First-principles data

| Formula | Symmetry | Case | Theory | Remark | Result |
|---|---|---|---|---|---|
| tetragonal (P42/nmc) ZrO2 co-doped with 3.12 at.% La and 3.12 at.% Nb (cation basis) | - | relaxed lattice parameters and positions (zero stress), one Zr30LaNbO64 SQS, no configurational averaging | hybrid DFT (HSE06) | not checked against measurements | tr(ε∞)/3 4.74 |
| unsupported (001) nanosheet comprising 6 cationic layers of m-HfO2 (P21/c) | - | pristine surfaces, ε_biaxial = +1.5% | r2SCAN+rVV10 | not checked against measurements | d_1,2 (cation layers numbered from the surface, mean of both surfaces) 2.600 Å; d_2,3 (cation layers numbered from the surface, mean of both surfaces) 2.588 Å; d_3,4 (cation layers numbered from the surface, mean of both surfaces) 2.581 Å |
| gas-phase dissociative electron attachment e⁻ + TiF3(NMe2) → TiF2(NMe2)⁻ + F | - | - | B2GP-PLYP-D3(BJ)//ωB97X-D3(BJ) | not checked against measurements; a ground state's spin is unsure | thermochemical threshold at 0 K 5.46 eV |
| amorphous indium-zinc oxide (1:3 In:Zn) | - | In atom (bonded to 6 O; to 5 O without the defect; 3.31 Å from the defect) at an O vacancy holding one H (charge -1; as H on metal; the missing O was bonded to 4 Zn; nearest metals Zn at 1.3 Å, Zn at 1.7 Å, Zn at 1.7 Å, Zn at 2.8 Å and In at 3.3 Å) | LAK on r2SCAN geometries | such values missed their lab check, which had only other elements; a learned potential made the glass; it may ionize in a larger cell; metals trap two of the electrons, and in HSE06 such forms are almost never as stable as charge +1; includes a lasting rearrangement of the glass | ¹¹⁵In nuclear quadrupole coupling constant (C_Q) 137 MHz |
| Pca2₁ HfO2 with 12.5% Al on cation sites, compensated by vacancies on 3.12% of O sites | - | no applied stress, random alloy modelled by one Hf28Al4O62 SQS, single-domain, axis convention: 1 the longest axis, 3 parallel to P on the fluorite-referenced branch | hybrid DFT (HSE06) | not checked against measurements; a more distorted form of the stress-free polar phase is lower | piezoelectric tensor component e33 -2.35 C m⁻²; piezoelectric tensor component e31 -2.44 C m⁻²; piezoelectric tensor component e32 -1.14 C m⁻²; piezoelectric tensor component e15 -0.15 C m⁻²; piezoelectric tensor component e24 0.40 C m⁻² |
| Ru(OH)F4(ads) → RuOF4(ads) + H(ads) on the Ru(0001) surface | - | - | harmonic transition-state theory on optB88-vdW//rev-vdW-DF2 | the same calculation in rev-vdW-DF2 missed its lab check on barriers | decadic logarithm of the forward rate coefficient in s⁻¹ at 200 °C 4.8; decadic logarithm of the forward rate coefficient in s⁻¹ at 300 °C 6.2; decadic logarithm of the forward rate coefficient in s⁻¹ at 400 °C 7.3; log10(k_rev/s⁻¹) at 300 °C, per site at unit coverages 4.4 |
| perovskite-structured BaTiO3 | - | coherent (001) layer, biaxial misfit strain um = +2%, Amm2 phase, pseudo-cubic axes ordered a ≤ b | DFT-PBEsol | not checked against measurements | polar displacement parallel to a averaged over titanium sites 0.157 Å; average polar displacement of Ti along b 0.157 Å; mean polar displacement Δ_Ti along c 0.000 Å |
| hafnon (hafnium silicate) | - | H_i–N_O complex, charge -1, spin 1/2, about C1 symmetry, nucleus: O with 1 Si at 1.60 Å and 2 Hf at 2.18 to 2.22 Å, 2.18 Å from the atom with the most spin | PBEsol on HSE06 geometries | this charge is never the stable one; not a gapped ground state in this method; the sign means little, as η is near 1 | ¹⁷O quadrupole coupling constant 2.63 MHz |
| amorphous-phase AlOF | - | ligand transfer F* + Si(CH3)4 → CH3* + SiF(CH3)3, which hands CH3 to a top Al atom (originally bonded to 4 F and 2 O), 1.39 nm² slab cell | HSE06-D3(BJ)//r2SCAN+rVV10 | not checked against measurements; one site of one small amorphous model; the starting site has a lower form | adsorption energy of the reactant in the initial state, negative when bound -0.70 eV; reaction energy before product desorption, relative to the separated reactants 0.41 eV |
| intermediate of the gas-phase ligand exchange InCp + AlCl3 → InCl + AlCpCl2 | - | singlet, both breaking and forming bonds present | r2SCAN-D4//ωB97X-D3(BJ) | not checked against measurements | H − H(separated reactants) at 298 K -88.0 kJ/mol |
| SiH3(NMe2) adsorbed on bare Ge(100), with buckled dimers (p(2×2)) | - | molecular adsorption, coverage 0.78 nm⁻² | r2SCAN+rVV10 | - | Bader charge on the adsorbate (net, positive for electron loss) 0.06 e; ΔE_vac on adsorption -0.83 eV |
| aqueous Si-O scission with H2O2 as the etching species (no O-O cleavage, Si(OH)2F-OSiH3 cluster for SiO2) | - | microsolvated by 3 extra waters, 1 mol/L etchant, associative route | ωB97M-V/C-PCM//B3LYP-D4 | this method missed its lab check | complexation free energy at 25 °C (reactant complex minus separated reactants) 17.4 kJ/mol; ΔG of the first intermediate (adduct) vs. separated reactants at 25 °C 63.0 kJ/mol; Gibbs free energy change from the isolated reactants to the second transition state (hydrogen transfer) at 25 °C 80.2 kJ/mol; ΔG(IM2) relative to isolated reactants (adduct, T = 25 °C) 72.8 kJ/mol; ΔG(TS3, Si–O cleavage) vs. separated reactants at 25 °C 73.4 kJ/mol; ΔG of the product complex vs. separated reactants (25 °C) 48.5 kJ/mol |
| one Fe atom on free-standing monolayer 1H-WS2 with two S vacancies, one in each face and as close as they can be | - | - | RPBE on r2SCAN+rVV10 geometries | the same calculation in r2SCAN+rVV10 missed its lab check | depth of the deepest binding site below the free-atom energy (positive if bound) 2.79 eV; transition-state energy for penetration relative to the free atom 0.45 eV; energy relative to an adatom on the pristine sheet at its deepest site -1.58 eV; transition-state energy for passing through the sheet, relative to an adatom on the pristine sheet 1.66 eV |
| Al7BN8 | Cm, no. 8 | vanadium substituting for Al, alloy with ordered site occupancy, 4b crystallographic site with 4 adjacent nitrogen atoms, 1.90 Å away on average | hybrid DFT (HSE06) | less sure for a partly filled d or f shell; the carriers may be the host's own; a charge may not be stable; the host's gap may be too narrow; this method missed its lab check | ε(−/2−) − Ev 4.75 eV; Ec − ε(−/2−) 0.31 eV |
| c-silicon | - | H_i–C_i complex, charge 0, C1 symmetry, local vibrational mode: the 4th highest of 7 | DFT (r2SCAN) | - | mode kinetic energy fraction on the defect C 0.69; squared amplitude of the normalized mass-weighted eigenvector on a Si atom 1.83 Å from the defect C 0.14; mode kinetic energy fraction on the defect H 0.08; squared amplitude of the normalized mass-weighted eigenvector on a Si atom 1.89 Å from the defect C 0.06; squared amplitude of the normalized mass-weighted eigenvector on a Si atom 1.91 Å from the defect C 0.03; angle between ⟨111⟩ and the displacement of the defect C atom 6 deg |
| amorphous InGaZnO4 with a low mass density of 5.53 g cm⁻³ | - | O atom (bonded to 1 In, 1 Ga and 2 Zn; 3.54 Å from the defect) at interstitial H (charge -1; as a hydroxyl; nearest metals Zn at 2.6 Å, In at 2.8 Å, Ga at 2.9 Å, Ga at 2.9 Å and In at 3.1 Å) | LAK on r2SCAN geometries | such values missed their lab check; a learned potential made the glass; it may ionize in a larger cell; metals trap two of the electrons, and in HSE06 such forms are almost never as stable as charge +1 | ¹⁷O NMR quadrupolar coupling parameter C_Q 3.20 MHz |
| reactant complex of the gas-phase oxidative addition RhCp(CO) + CH3CH2I → Rh(C2H5)CpI(CO) | - | calculated as a singlet | ωB97X-D3(BJ) | - | length of the C–I bond that is cleaved in the reaction 2.14 Å; Mayer bond order (MBO) of the C–I bond cleaved during the reaction 0.98; d(Rh–C) for the bond formed by the reaction 3.68 Å; Mayer bond order (MBO) of the Rh–C bond created during the reaction 0.02; d(Rh–I) for the bond formed by the reaction 2.57 Å; Mayer bond order (MBO) of the Rh–I bond created during the reaction 0.65 |
| extra Ag atom at an interstitial site near the amorphous HfO2/amorphous In3GaZn2O8 interface | - | 0.5 Å into the amorphous In3GaZn2O8 from interface 2, bonded to 4 O at charge +3, bonded to 3 O + 1 Zn at charge +1 | DFT (r2SCAN) | one site in one model; the glass itself may hold the carrier; includes a wider rearrangement of the stack; the same calculation in HSE06 missed its lab check | E(+3/+2) − EV, with EV of amorphous In3GaZn2O8 0.08 eV; E(+2/+1) − EV, with EV of amorphous In3GaZn2O8 0.30 eV |
| MoCl5 on the bare tungsten (110) surface | - | coverage 0.88 per nm², reacted: split into MoCl2 (on W) and 3 × Cl (on W), 3 Mo-Cl bonds opened | rev-vdW-DF2 | the same calculation in r2SCAN+rVV10 missed its lab check; other products may be lower | E_ads for reactive adsorption from the gas phase (negative if exothermic) -8.49 eV |
| alpha-quartz SiO2 | P3221 | C on Si's site next to F on O's site, charge -1, atom: F with 1 Si at 1.66 Å, part of the defect | DFT (r2SCAN) | - | QTAIM atomic charge of F in the ground state -0.87 e |
| the aqueous equilibrium [In(H2O)6]³⁺ + H3SiO4⁻ ⇌ [In(H3SiO4)(H2O)5]²⁺ + H2O | - | ligand, in any protonation state: silicate | r2SCAN-D4/SMD//B3LYP-D4 with 12 explicit outer waters | the same calculation in ωB97M-V/SMD missed its lab check; the method's mean absolute error on like measurements is 1.9 log units | common logarithm of the equilibrium binding constant at 25 °C 4.2 |
| Ru2Al3 | I4/mmm, no. 139 | Al randomly substituted for Ru, 3.0 defects per 100 lattice sites, i.e. 8% of the Ru sublattice, static lattice, directionally averaged | r2SCAN + Kubo-Greenwood on PBEsol geometries | not checked against measurements; over 15% unsure, as the sampled cells differ | ρ0 101 μΩ·cm; specific residual resistivity of the defects ρ0/c 34 μΩ cm per % of sites |
| amorphous 5:1:3 indium-gallium-zinc oxide | - | O atom (bonded to 3 In and 1 Zn; to 2 In and 2 Zn without the defect; 3.86 Å from the defect) at interstitial H (charge -1; as a hydroxyl; nearest metals Zn at 2.7 Å, In at 2.8 Å, In at 2.8 Å, In at 2.8 Å and Zn at 2.9 Å) | LAK on r2SCAN geometries | such values missed their lab check; a learned potential made the glass; it may ionize in a larger cell; metals trap two of the electrons, and in HSE06 such forms are almost never as stable as charge +1; includes a lasting rearrangement of the glass | ¹⁷O NMR quadrupolar coupling parameter C_Q 2.49 MHz |
| amorphous indium gallium zinc oxide (In:Ga:Zn = 2:1:2 in atomic ratio) with interstitial chlorine | - | site where it sits as a chloride ion in charge state -1, Cl bonded to Zn at 2.26 Å and Ga at 2.37 Å, EF at the CBM, relative to ½Cl2 | HISS | a learned potential made the glass; not checked against measurements; one site in one model; includes a lasting rearrangement of the glass | energy of formation for charge state -1 -0.95 eV |
| the product complex of the gas-phase reaction WF6 + HOSiH2OSiH2OH → W(OSiH2OSiH2OH)F5 + HF | - | singlet; path: proton relay through the neighboring OH; second reactant: a molecular model of a pair of neighbouring silanols; surface modeled: silica | ωB97X-D3(BJ) | - | entropy relative to the separated reactants at 298 K and 1 bar -155.7 J/(mol K); total Hirshfeld charge of the reactant 1 fragment -0.16 e |
| Ge dangling bond back-bonded to three Si atoms near the SiO2/relaxed Si0.75Ge0.25(001) interface | - | 0.5 Å into the Si0.75Ge0.25 from interface 2, total charge 0, reaction: Ge• + H2 → Ge-H + H | RPBE | one path at one site in one model; the released atom ends up bonded, not free; the same calculation in HSE06 missed its lab check | activation energy of the reverse reaction 0.74 eV |
| amorphous MoO3 with 4.1 OH per nm² (a model of molybdenum's native oxide) | - | reaction O-H* + MoO2Cl2 → O-MoO2Cl* + HCl at a full inhibitor layer of (dimethylamino)trimethylsilane (bound by SiMe3(NMe2) + H* → SiC3H9* + C2H7N; 2.7 per nm²), 1.46 nm² cell, gas at 10 Pa | transition-state theory on ωB97M-V//r2SCAN+rVV10 | not checked against measurements; a surface atom is drawn up, over an unknown barrier; from a constrained structure, not a true saddle; one patch of a glass that a learned potential made; the products lie above the transition state; with estimated vibrations | Arrhenius activation energy of the reaction from the adsorbed state at 400 °C 0.39 eV; lg(k/s⁻¹) for the reaction starting from the adsorbed state, 400 °C 10.3; decadic logarithm of the reaction probability per incident molecule at 400 °C -4.6 |
| SrPt3Al2 | P6/mmm, no. 191 | r²SCAN geometry | LAK | - | ⟨vF⟩ 10.5 ×10⁵ m/s |
| B3 aluminum arsenide | - | La_Al defect, neutral point defects, number density 1·10²⁰ cm⁻³ | r2SCAN + T-matrix and Boltzmann transport | this method missed its lab check | average phonon-defect scattering rate at 0.5 THz 0.46 ns⁻¹; average phonon-defect scattering rate at 1 THz 540 ns⁻¹; average phonon-defect scattering rate at 1.5 THz 36 ns⁻¹; average phonon-defect scattering rate at 2 THz 53 ns⁻¹; average phonon-defect scattering rate at 3 THz 75 ns⁻¹; average phonon-defect scattering rate at 4 THz 70 ns⁻¹ |
| C lattice diffusion in bcc Nb | - | - | RPBE | the same calculation in r2SCAN missed its lab check | activation enthalpy of diffusion, including any defect formation enthalpy 1.35 eV |
| Y-doped wurtzite Ga0.75Sc0.25N with Y on 2.08% of cation sites | - | relaxed lattice parameters and positions (zero stress), one Ga35Sc12YN48 SQS, no configurational averaging | r2SCAN+rVV10 | - | density (ρ) 5.341 g/cc; effective polar phonon frequency perpendicular to the c axis 538 cm-1; effective polar phonon frequency parallel to c 472 cm-1 |
| AlMe2Cl adsorbed on diamond(100)-(2×1), with one H on each dimer atom | - | molecular adsorption, coverage 0.99 nm⁻² | HSE06-D3//r2SCAN+rVV10 | not checked against measurements; counts from the monomer, though the vapour can be largely dimers | electronic adsorption energy ΔE_ads, exothermic negative -0.51 eV |